Calculated properties

- Y<sub>3</sub>ScB<sub>8</sub> (yttrium scandium boride) (space group #191): LDA (remark: doubtful: it includes the strain energy of another functional's geometry) mixing energy relative to YB<sub>2</sub> and ScB<sub>2</sub> in the P6/mmm structure 21.48 meV atom⁻¹